Formula  Symmetry  Method  Wavelength (dip in reflectance) [nm]  Reflectance (dip in reflectance) [%]
Ba2SrGa2Al3  P63/mmc  r2SCAN  570  50
PtTe2 (platinum ditelluride)  P63mc  r2SCAN+rVV10  560  52
Sm5Si3C  P63/mcm  r2SCAN  700  41
La4Au  I4/mmm  r2SCAN  630  61
Sr3Zn3Ga8  Immm  r2SCAN  630  61
YbPtIn2  Cmcm  r2SCAN  570  49
La4Pt3Te  P63/mmc  r2SCAN  510  17
Ca2Au3Bi  P6/mmm  r2SCAN  550  36